Computed values

Formula  Symmetry  Functional  Mixing energy relative to ZrTaCo4 and ZrTaNi4 in the F-43m structure [meV/atom]
Co2Ni2TaZr  Imm2, No. 44  PBEsol+SOC  -3.268